DFT results

amorphous indium zinc oxide with an atomic In:Zn ratio of 2:1, O atom (bonded to 2 In and 2 Zn; 2.81 Å from the defect) at an O vacancy holding one H (charge -1; as H on metal; the missing O was bonded to 2 In and 2 Zn; nearest metals Zn at 2.1 Å, Zn at 2.2 Å, In at 2.5 Å, In at 2.5 Å and In at 3.2 Å) by HSE06 on r2SCAN geometries (remark: such values missed their lab check; a learned potential made the glass; the structure isn't a minimum in HSE06; it may ionize in a larger cell; metals trap two of the electrons, and in HSE06 such forms are almost never as stable as charge +1; includes a lasting rearrangement of the glass) => NQCC C_Q for ¹⁷O 1.39 MHz
cassiterite (tin dioxide), point defect Ga_Sn, defect charge of +1 by DFT-PBEsol => Ga–O distance to the 2 nearest O neighbors 1.87 Å, k_stretch(Ga–O) for the 2 nearest O atoms 9.8 eV/Å², interatomic distance r(Ga–O) to the 3rd closest O atom 1.98 Å, Ga–O stretching force constant for the 3rd nearest O atom 3.7 eV/Å², Ga–O distance (4th nearest O atom) 1.98 Å, Ga–O stretching force constant for the 4th nearest O atom 6.0 eV/Å²
interstitially incorporated Rh in amorphous Ge2As3Se5, charge state q = +1, arithmetic mean over cells by HSE06 on r2SCAN geometries (remark: not checked against measurements; a learned potential made the glass; the guest binds to a flaw of the glass in some cells; may be too low, as a lower state was found; a lower path may be missing) => Em (10 Å, from lowest-energy site) 1.87 eV
monoclinic zirconia in No. 14, Y_Zr–V_O, charge-state-specific ground-state geometry by DFT (r2SCAN) (remark: not checked against measurements) => algebraically smallest eigenvalue of Pij, the elastic dipole tensor, in the +1 charge state with EF at the valence-band edge (positive if the crystal expands) 3.6 eV, middle eigenvalue of the elastic dipole tensor, charge state +1, EF at the valence band maximum (positive for lattice expansion) 6.7 eV, maximum principal elastic dipole, charge +1, EF − E_VBM = 0 (positive for expansion) 7.3 eV
amorphous TiSi2O6, one Ne atom, at one cell's bottleneck, in a ring of 3 Ti, 4 Si and 7 O atoms, centred 2.04 Å from the nearest atom of the undisturbed glass, closest contact Ne to O 2.32 Å by r2SCAN on r2SCAN+rVV10 geometries (remark: not checked against measurements; a learned potential made the glass) => energy barrier for permeation from the gas phase to the highest saddle point on the most favourable path through the glass 0.47 eV, migration barrier from the lowest-energy site to the highest saddle point on the most favorable path through the glass 0.53 eV
clean (0001) surface of β-Si3N4, Ga atom (bonded to 2 C, and to N of the surface) of intact adsorbed GaEt3, 0.67 nm⁻² coverage by HSE06 ΔSCF on r2SCAN+rVV10 geometries (remark: its lab check passed, but had no case like this; the surface is metastable, as it has a lower form; partly dissociated, with a bond stretched by over 18%; its calibration, in a metal, may not carry over; at best metastable, as a reacted form is lower) => binding energy Eb of the gallium 2p3/2 level with respect to the vacuum level of the surface without adsorbates (calibrated to one measured line) 1123.34 eV
the reaction CH3NC(CH3)NCH2* → CH3NC(CH3)N* + CH2* on Ni/Si-terminated NiSi(010) (axes b < a < c) by harmonic transition-state theory on RPBE//rev-vdW-DF2 => log10 k_fwd (s⁻¹) at 200 °C 1.1, log10 k_fwd (s⁻¹) at 300 °C 3.4, log10 k_fwd (s⁻¹) at 400 °C 5.0, common logarithm of the rate constant of the back reaction in s⁻¹ per site, at 300 °C and unit coverages 0.2, log10 of the probability of reaction per surface impingement from the gas at 300 °C 0.0
germanium, N_Ge–N_Ge, at the measured lattice, charge 0, D3d symmetry, atom: the other of the defect's two N, with 3 Ge as neighbours by DFT (r2SCAN) (remark: a nearby empty level may soften the modes too much; the cell may be too small) => largest principal self-force constant with all other atoms frozen 15.1 eV/Å², on-site force constant along the intermediate principal axis (all other atoms fixed) 15.1 eV/Å², on-site force constant along the softest direction (all other atoms fixed) 3.21 eV/Å²